First-principles data

BaHf(PO4)2 (C2/m), interstitial O, in the growth that favours it most / r2SCAN with HSE06 band edges (remark: further charges may be stable) / formation energy with Fermi level at valence band top (charge +2) 0.87 eV / formation energy with Fermi level at valence band top (charge +1) 1.03 eV
monoclinic CuNbO3 (P21/c, no. 14), Cl dopant on an O site, Wyckoff 4e, fractional coordinates (0.25, 0.62, 0.01), defect formation energy minimized over allowed chemical potentials / r2SCAN with HSE06 band edges (remark: further charges may be stable) / formation energy with Fermi level at valence band top (charge +1) 0.74 eV / formation energy with Fermi level at valence band top (charge 0) 2.55 eV
monoclinic ordered CaSe0.2S0.8 (C2/m, no. 12), Mn dopant on a Ca site, 4i site at (0.4, 0, 0.6), under the growth conditions most favorable for the defect / r2SCAN with HSE06 band edges / formation energy with Fermi level at valence band top (charge +2) -0.23 eV / formation energy with Fermi level at valence band top (charge +1) -0.13 eV / formation energy with Fermi level at valence band top (charge 0) 0.46 eV
SnGe7Te8 (R3m), Ge vacancy, site 3a at 0 0 0.5, in the growth that favours it most / r2SCAN+rVV10 with HSE06 band edges (remark: Its formation energy is below zero at every Fermi level, so either the crystal takes up this defect in bulk, or a competing phase that would limit it isn't listed) / formation energy with Fermi level at valence band top (charge 0) -0.28 eV / formation energy with Fermi level at valence band top (charge -1) -0.28 eV / formation energy with Fermi level at valence band top (charge -2) -0.27 eV
Y3CuO6 (P-1), Cu on Y's site, site 2i at 0.39 0.47 0.73, in equilibrium with the phases into which the crystal would decompose / r2SCAN with HSE06 band edges (remark: further charges may be stable) / formation energy with Fermi level at valence band top (charge 0) 0.70 eV
cubic Mg2SiO4 (dimagnesium silicate) (Fd-3m, no. 227), P dopant on a Si site, Δμ at the growth limit of lowest defect ΔHf / r2SCAN with HSE06 band edges / formation energy with Fermi level at valence band top (charge +1) -3.13 eV / formation energy with Fermi level at valence band top (charge -1) 9.33 eV
BaIn2O4 (P21/m), Ni on In's site, site 2e at 0.84 0.25 0.89, in the growth that favours it most / r2SCAN with HSE06 band edges / formation energy with Fermi level at valence band top (charge +3) -0.58 eV
tetragonal KNaLaNbO5 (P4/nmm, no. 129), K-on-Na antisite, Δμ at the growth limit of lowest defect ΔHf / r2SCAN with HSE06 band edges (remark: further charges may be stable) / formation energy with Fermi level at valence band top (charge 0) 0.46 eV
trigonal BiGaTeO6 (P312, no. 149), Pb dopant on a Bi site, Δμ at the growth limit of lowest defect ΔHf / r2SCAN with HSE06 band edges / formation energy with Fermi level at valence band top (charge +1) 0.06 eV
tetragonal PrOBr (praseodymium oxide bromide) (P4/nmm, no. 129), S dopant on a Br site, Δμ at the growth limit of lowest defect ΔHf / r2SCAN+rVV10 with HSE06 band edges / formation energy with Fermi level at valence band top (charge +2) -1.00 eV / formation energy with Fermi level at valence band top (charge +1) -0.15 eV
cubic barium metastannate (Pm-3m, no. 221), La dopant on a Ba site, Δμ at the growth limit of lowest defect ΔHf / r2SCAN with HSE06 band edges (remark: further charges may be stable; Its formation energy is below zero at every Fermi level, so either the crystal takes up this defect in bulk, or a competing phase that would limit it isn't listed) / formation energy with Fermi level at valence band top (charge +1) -2.63 eV / formation energy with Fermi level at valence band top (charge 0) -0.12 eV
beta-TaON (P21/c), O on N's site, in the growth that favours it most / r2SCAN with HSE06 band edges (remark: further charges may be stable) / formation energy with Fermi level at valence band top (charge 0) 0.48 eV
thortveitite (scandium pyrosilicate) (C2/m, no. 12), Sc interstitial, Δμ at the growth limit of lowest defect ΔHf / r2SCAN with HSE06 band edges (remark: further charges may be stable) / formation energy with Fermi level at valence band top (charge +1) -0.18 eV
zircon-type lutetium vanadate (I41/amd, no. 141), Mo dopant on a vanadium site, Δμ at the growth limit of lowest defect ΔHf / r2SCAN with HSE06 band edges (remark: further charges may be stable) / formation energy with Fermi level at valence band top (charge +1) -3.08 eV / formation energy with Fermi level at valence band top (charge 0) 0.51 eV
cubic Ba2ZrTiO6 (Fm-3m, no. 225), F dopant on an O site, Δμ at the growth limit of lowest defect ΔHf / r2SCAN with HSE06 band edges (remark: further charges may be stable) / formation energy with Fermi level at valence band top (charge 0) 0.30 eV
Cu2GaAlSe2S2 (C2), Mn on Cu's site, site 2a at 0 0 0, in the growth that favours it most / r2SCAN with HSE06 band edges / formation energy with Fermi level at valence band top (charge +1) -0.60 eV / formation energy with Fermi level at valence band top (charge 0) 1.53 eV
orthorhombic dicalcium silicide, N dopant on a Si site, Δμ at the growth limit of lowest defect ΔHf / r2SCAN with HSE06 band edges / formation energy with Fermi level at valence band top (charge -1) 2.44 eV
orthorhombic CuMgVO4 (Cmcm, no. 63), Si dopant on a vanadium site, Δμ at the growth limit of lowest defect ΔHf / r2SCAN with HSE06 band edges / formation energy with Fermi level at valence band top (charge -1) 1.82 eV
tetragonal ordered Ga0.5Al0.5Sb (P-4m2, no. 115), Ga vacancy, Δμ at the growth limit of lowest defect ΔHf / r2SCAN+rVV10 with HSE06 band edges / formation energy with Fermi level at valence band top (charge +1) 2.37 eV / formation energy with Fermi level at valence band top (charge -1) 2.87 eV / formation energy with Fermi level at valence band top (charge -2) 3.21 eV / formation energy with Fermi level at valence band top (charge -3) 3.86 eV
orthorhombic La3BO3N2 (Pnma, no. 62), S dopant on a N site, Wyckoff position 4c at (0.23, 0.25, 0.53), growth conditions giving the defect its lowest formation energy / r2SCAN with HSE06 band edges (remark: further charges may be stable) / formation energy with Fermi level at valence band top (charge +1) 0.55 eV
orthorhombic Ba2SrO3 (Immm, no. 71), La dopant on a Ba site, Δμ at the growth limit of lowest defect ΔHf / r2SCAN with HSE06 band edges (remark: further charges may be stable) / formation energy with Fermi level at valence band top (charge +1) -3.28 eV / formation energy with Fermi level at valence band top (charge 0) 0.26 eV
monoclinic NaY(PO4)F (C2/m, no. 12), N dopant on an O site, lattice site 8j, frac. coords. 0.19 0.32 0.65, grown under conditions where the defect forms most readily / r2SCAN with HSE06 band edges / formation energy with Fermi level at valence band top (charge +2) -0.27 eV
β-Si3N4 (P63/m), Y on Si's site, in the growth that favours it most / r2SCAN with HSE06 band edges / formation energy with Fermi level at valence band top (charge 0) 5.15 eV / formation energy with Fermi level at valence band top (charge -1) 6.13 eV
CdI2-type stannic selenide, N dopant on a Se site, Δμ at the growth limit of lowest defect ΔHf / r2SCAN+rVV10 with HSE06 band edges / formation energy with Fermi level at valence band top (charge 0) 3.38 eV / formation energy with Fermi level at valence band top (charge -1) 4.15 eV